Simulation summary

reaction Cu(hfac)(vtms)* + H* → Cu(vtms)* + Hhfac* on Cu(111), Hhfac: hexafluoroacetylacetone (enol), hfac: hexafluoroacetylacetonate, vtms: vinyltrimethylsilane, SiC5H12 by optB88-vdW//rev-vdW-DF2 (remark: this method puts whole depositions too far uphill) → reaction energy E_rxn, non-interacting separate adsorbates 0.51 eV
amorphous InGaO_x (In/Ga = 1/1), O atom (bonded to 2 In and 1 Ga; 2.63 Å from the defect) at an O vacancy holding two H (charge +2; as one H on metal and a hydroxyl; the missing O was bonded to 2 In and 2 Ga; nearest metals Ga at 2.0 Å, In at 2.3 Å, Ga at 2.3 Å, In at 3.0 Å and In at 3.3 Å) by r²SCAN (remark: not checked against measurements; a learned potential made the glass; without the cell's charged background, about 0.2 eV higher per unit of positive charge; with the core hole its sign may differ) → O 1s binding energy shift without final-state effects, relative to the O average in the defect-free film 0.04 eV, defect-induced initial-state shift in the O 1s binding energy of the same atom 0.25 eV
SiH2I2 adsorbed on Si-terminated TaSi2(10-12) precovered with 7.9 CH3 per nm², 1.53 nm² cell by rev-vdW-DF2 (remark: this method missed its lab check on clean surfaces; the surface itself rearranges; an adsorbed state may be short-lived; it may split as it lands; the layer has a lower arrangement that the search missed; it binds differently on the clean surface) → E_ads − E_ads(clean surface), positive if weaker 0.71 eV
Al3Hf in I4/mmm, free-standing 3.05 nm thick (112) film, D022 structure, 13 atomic layers, 300 K, current along [1-10] by RPBE on rescaled r²SCAN geometries (remark: not checked against measurements) → ballistic Landauer conductance per unit width at μ − EF = -0.2 eV 12.7 G₀/nm, ballistic Landauer conductance per unit width at μ − EF = -0.1 eV 12.3 G₀/nm, ballistic Landauer conductance per unit width at μ − EF = +0.1 eV 11.2 G₀/nm, ballistic Landauer conductance per unit width at μ − EF = +0.2 eV 10.7 G₀/nm